First-principles data

amorphous InGaZnO4 of low density (5.24 g/cm³), Zn atom (bonded to 4 O at 1.93 to 2.07 Å), defect-free, quenched sample 3
functional: r2SCAN with semicore states
remark: such values missed their lab check; a learned potential made the glass
⁶⁷Zn quadrupole coupling constant (C_Q): 20.5 MHz